- KMn4O8 (Cm): r2SCAN compression modulus 134 GPa
- ordered Cs0.875Li0.125Pb (Pa-3, No. 205): r2SCAN+rVV10 compression modulus 12 GPa
- Co2B (I4/mcm): r2SCAN compression modulus 281 GPa
- V2U2C3 (C2/m, No. 12): r2SCAN compression modulus 185 GPa